Calculated properties

At the TM level, cubic ordered PuAs₀.₇₅P₀.₂₅ (space group Pm-3m) shows a magnetic moment per atom of 2.49 Bohr magnetons per atom.